Crystal & Case & Functional & net Bader charge of the reacting Cu atom at the TS [e] & net Bader charge of the reacting C atom at the TS [e] & net Bader charge of the reacting H atom at the TS [e] \\
\hline
bare Cu(111) slab & reaction Hf(NMe2)4 → C8H23HfN4* + H* (by C-H scission; Hf(NMe2)4 = tetrakis(dimethylamido)hafnium) at a full inhibitor layer of butyl(dimethylamino)dimethylsilane (bound by SiMe2(nBu)(NMe2) → SiC8H20N* + ½ H2; 1.3 per nm²), less one molecule per cell,, simulation cell cross-section 1.48 nm² & r2SCAN+rVV10 & 0.05 & 0.59 & -0.26 \\